Within r2SCAN meta-GGA, a complex of Nb substituting for Hf and an O vacancy defect in monoclinic HfO2 (space group No. 14) (on the O site with 3 Hf neighbours at a mean 2.08 Å, net spin 0 μB at charge +3 and 1 μB at charge +2) (remark: the pair isn't bound at some charges; such energies were too low in their lab check) is found to have a classical (Franck-Condon) emission energy for radiative electron capture at charge +3 of 1.25 eV and a vertical excitation energy from the defect level to the CBM, initial charge state +2 of 3.35 eV.